Calculated properties

With r²SCAN on r²SCAN+rVV10 geometries, we obtain for an unsupported (011) nanosheet comprising 6 cationic layers of orthorhombic Pca21-HfO2 (polar axis c, with 1 × (F⁻ added on the positive face and O replaced by F on the negative face) per 37 Å² cell) (remark: not checked against measurements; the bare film is only metastable) an energy change from the bare film (per pair of charges put on the faces, taking up HF and giving off H2O, negative if favorable) of -4.359 eV.